{"formula": "Al₄W", "sg": "#8", "xc": "r2SCAN, from the optical spectrum", "plasma frequency of the conduction electrons [eV]": 2.25}
{"formula": "CoInSc₂", "sg": "#123", "xc": "r2SCAN+rVV10, from the optical spectrum", "plasma frequency of the conduction electrons [eV]": 4.06}
{"formula": "Ba2ZnSi3", "sg": "Fmmm", "xc": "r2SCAN, from the optical spectrum", "plasma frequency of the conduction electrons [eV]": 2.69}
{"formula": "MgNZr₃", "sg": "#221", "xc": "r2SCAN, from the optical spectrum", "plasma frequency of the conduction electrons [eV]": 3.72}
{"formula": "CrB-type vanadium monoboride", "sg": "#63", "case": "wavelength: 633, thickness: 10", "xc": "r2SCAN, from the optical spectrum", "plasma frequency of the conduction electrons [eV]": 4.12}
{"formula": "MoW₄", "sg": "#87", "xc": "r2SCAN, from the optical spectrum", "plasma frequency of the conduction electrons [eV]": 7.34}
{"formula": "InNi₃Se₂Sn", "sg": "#166", "xc": "r2SCAN+rVV10, from the optical spectrum", "plasma frequency of the conduction electrons [eV]": 3.77}
{"formula": "LuPd3", "sg": "Pm-3m", "xc": "r2SCAN, from the optical spectrum", "plasma frequency of the conduction electrons [eV]": 4.95}
{"formula": "Al₇Co₂Fe₂", "sg": "#12", "xc": "r2SCAN, from the optical spectrum", "plasma frequency of the conduction electrons [eV]": 3.47}
{"formula": "Hf₄N₃Si", "sg": "#194", "case": "wavelength: 532, thickness: 10", "xc": "PBEsol, from the optical spectrum", "plasma frequency of the conduction electrons [eV]": 4.91}
{"formula": "SnTi₃", "sg": "#63", "xc": "r2SCAN, from the optical spectrum", "plasma frequency of the conduction electrons [eV]": 1.63}
{"formula": "L21 Ag₂InTm", "xc": "r2SCAN, from the optical spectrum", "plasma frequency of the conduction electrons [eV]": 5.09}
{"formula": "TaCuAl", "sg": "Amm2", "xc": "r2SCAN, from the optical spectrum", "plasma frequency of the conduction electrons [eV]": 2.49}
{"formula": "Zr5Al3N", "sg": "P63/mcm", "xc": "r2SCAN, from the optical spectrum", "plasma frequency of the conduction electrons [eV]": 2.77}
{"formula": "NiPrSb", "sg": "#194", "xc": "r2SCAN, from the optical spectrum", "plasma frequency of the conduction electrons [eV]": 2.74}
{"formula": "TiPtZn2", "sg": "F-43m", "xc": "r2SCAN, from the optical spectrum", "plasma frequency of the conduction electrons [eV]": 2.24}
{"formula": "Y3Ni4Ga4", "sg": "Immm", "xc": "r2SCAN, from the optical spectrum", "plasma frequency of the conduction electrons [eV]": 3.99}
{"formula": "Cu₂Zn₃Zr", "sg": "#191", "xc": "r2SCAN+rVV10, from the optical spectrum", "plasma frequency of the conduction electrons [eV]": 4.59}
{"formula": "AlDyNi", "sg": "#189", "xc": "r2SCAN, from the optical spectrum", "plasma frequency of the conduction electrons [eV]": 3.88}
{"formula": "NaIn2Ga", "sg": "Pnma", "xc": "r2SCAN+rVV10, from the optical spectrum", "plasma frequency of the conduction electrons [eV]": 4.24}
{"formula": "AlMo₃Nb₃Sn", "sg": "#25", "xc": "r2SCAN+rVV10, from the optical spectrum", "plasma frequency of the conduction electrons [eV]": 2.39}
{"formula": "Ni₂SnTm₆", "sg": "#71", "xc": "r2SCAN, from the optical spectrum", "plasma frequency of the conduction electrons [eV]": 1.59}
{"formula": "Ti3Re2Cd", "sg": "P4/mmm", "xc": "r2SCAN, from the optical spectrum", "plasma frequency of the conduction electrons [eV]": 3.57}
{"formula": "Hf5C4N", "sg": "Immm", "xc": "r2SCAN, from the optical spectrum", "plasma frequency of the conduction electrons [eV]": 4.55}